Calculated properties

Crystal, Space group, System, Functional, Remark, Result, measured
YSiB, P-6m2, -, r2SCAN meta-GGA, -, shear modulus 115 GPa; Young's modulus 268 GPa, -
HoIn3, Pm-3m, (2 1 1)-oriented surface, r2SCAN meta-GGA, -, work function 3.84 eV, -
MoFe2B4, Immm, -, r2SCAN meta-GGA, -, bulk modulus 261 GPa, -
ilmenite-type lithium metaarsenate, -, "temperature: 300, mass of: Li, mass: 65.4", "Boltzmann equation in r²SCAN, with Li's mass set to 65.4", -, "mean lattice thermal conductivity at 300 K by the Boltzmann equation in r2SCAN, with one element's mass changed 7.95 W/(m K); lattice thermal conductivity in its best direction at 300 K by the Boltzmann equation in r2SCAN, with one element's mass changed 10.39 W/(m K); lattice thermal conductivity in its worst direction at 300 K by the Boltzmann equation in r2SCAN, with one element's mass changed 3.06 W/(m K); ratio of the best direction's lattice thermal conductivity to the worst's at 300 K by the Boltzmann equation in r2SCAN, with one element's mass changed 3.40; mean lattice thermal conductivity with one isotope of each element at 300 K by the Boltzmann equation in r2SCAN, with one element's mass changed 8.13 W/(m K); mean width of the phonons, as a share of their frequency, at 300 K by the Boltzmann equation in r2SCAN, with one element's mass changed 1.45 %", -
MgNi4O8, R3m, -, r²SCAN+U, -, magnetic moment 0.00 μB/atom, -
CuMgO2, C2/m, -, r2SCAN meta-GGA, -, density 5.10 g/cm³; energy above competing phases 50 meV/atom; cohesive energy 4.64 eV/atom, -
gallium mononitride (GaN), -, -, "a calculation of effective masses (r²SCAN on HSE06's structure, without spin-orbit coupling)", -, "distance from the electrons' edge to the other spin's 0.00 eV; electrons' distance to the next band at their edge 2.46 eV; holes' least distance to the next band, among the states near their edge 0.00 eV; hole mass in the lightest direction 1.48 mₑ; hole mass in the heaviest direction 1.60 mₑ; distance from the holes' edge to the other spin's 0.00 eV", "hole mass 0.8 m_e (hexagonal, 300 K)"
ScNbN2, P6_3/mmc, -, r2SCAN meta-GGA, -, volume 10.8 Å³/atom, -
Ca2ZrO4, P4_122, -, r2SCAN meta-GGA, -, formation energy -3.46 eV/atom, -
MgMo2O4, Fd-3m, "temperature: 300, grain: 50, mass of: Mg, mass: 139.0", "Boltzmann equation in r²SCAN+U, with Mg's mass set to 139", without scattering by spins, "mean lattice thermal conductivity at 300 K by the Boltzmann equation in r2SCAN+U, with one element's mass changed 23.37 W/(m K); lattice thermal conductivity in its best direction at 300 K by the Boltzmann equation in r2SCAN+U, with one element's mass changed 23.37 W/(m K); lattice thermal conductivity in its worst direction at 300 K by the Boltzmann equation in r2SCAN+U, with one element's mass changed 23.37 W/(m K); ratio of the best direction's lattice thermal conductivity to the worst's at 300 K by the Boltzmann equation in r2SCAN+U, with one element's mass changed 1.00; mean lattice thermal conductivity with one isotope of each element at 300 K by the Boltzmann equation in r2SCAN+U, with one element's mass changed 25.40 W/(m K); lattice thermal conductivity along a at 300 K by the Boltzmann equation in r2SCAN+U, with one element's mass changed 23.37 W/(m K)", -
Cu2HgSiSe3S, Cm, -, r2SCAN meta-GGA, -, electron-phonon coupling λ with 0.1 holes per atom in r2SCAN 0.40; logarithmic mean energy of the phonons that couple with 0.1 holes per atom in r2SCAN 10.9 meV; superconducting temperature by anisotropic theory with 0.1 holes per atom in r2SCAN 0.5 K; superconducting temperature with 0.1 holes per atom in r2SCAN 0.4 K, -
Zn3BeO4, I-42m, (1 1 0)-oriented surface, r2SCAN meta-GGA, -, surface energy 1.22 J/m2, -
Zr3NbC, C2/m, (1 1 0)-oriented surface, r2SCAN meta-GGA, -, surface energy 2.06 J/m2, -
VW2MnB4, Pmm2, -, "r²SCAN, from the optical spectrum", -, plasma energy of the free electrons 4.32 eV, -
In5SnSb3Te, P1, -, Boltzmann equation in r²SCAN+rVV10, -, "share of the lattice thermal conductivity that is tunnelling between modes at 300 K by the Boltzmann equation in r2SCAN 2.00 %; mean width of the phonons, as a share of their frequency, at 300 K by the Boltzmann equation in r2SCAN 1.40 %", -
Zr3Rh5, Cmcm, (110) surface, r2SCAN meta-GGA, -, surface energy 2.00 J/m2, -
hafnium digermanide (HfGe2), Cmcm, -, "the bands' velocities (r²SCAN, with PBEsol's spin-orbit correction)", -, plasma energy in r2SCAN 3.58 eV, -
Ba4O3, R-3m, -, r2SCAN meta-GGA, -, "spin polarisation of the current, negative for the minority spin 0.00 %; lowest plasma frequency of any direction 1.66 eV; highest plasma frequency of any direction 2.67 eV; resistivity times mean free path 33.7 10⁻¹⁶ Ω m²; resistivity times mean free path, along the best axis 27.7 10⁻¹⁶ Ω m²; resistivity times mean free path, along the worst axis 59.1 10⁻¹⁶ Ω m²", -
ScInTe3, Cmc21, -, HSEsol, -, magnetic moment 0.00 μB/atom, -
Bi2GeO5, Cmc2_1, -, r2SCAN meta-GGA, -, lattice thermal conductivity along a at 300 K by the Boltzmann equation in r2SCAN 1.10 W/(m K); lattice thermal conductivity along b at 300 K by the Boltzmann equation in r2SCAN 1.48 W/(m K); lattice thermal conductivity along c at 300 K by the Boltzmann equation in r2SCAN 1.91 W/(m K); free path beyond which half of the heat is carried at 300 K by the Boltzmann equation in r2SCAN 6.5 nm; mean lattice thermal conductivity with one isotope of each element at 300 K by the Boltzmann equation in r2SCAN 1.50 W/(m K); share of the heat-carrying phonons' scattering that is by four-phonon collisions at 300 K by the Boltzmann equation in r2SCAN 18.5 %, -
Sr7TiN6, Pbcn, -, r2SCAN meta-GGA, -, formation energy -0.98 eV/atom, -
Hg4ZnS5, R3m, "start: HSE06, carriers: holes", G0W0@HSE06, -, "hole mass by G0W0, in the lightest direction 0.68 mₑ; hole mass by G0W0, in the heaviest direction 7.46 mₑ; assured density-of-states mass of the holes by G0W0 1.78 mₑ; complexity factor of the holes by G0W0 2.5; assured complexity factor of the holes by G0W0 2.5", -
MgIr3, Imm2, -, r2SCAN meta-GGA, -, volume 14.4 Å³/atom, -
Ti4Cd3, I4/mmm, -, r2SCAN meta-GGA, -, root-mean-square Fermi velocity 4.10 10⁵ m/s; plasma frequency along a 4.35 eV; plasma frequency along b 4.35 eV; plasma frequency along c 2.30 eV, -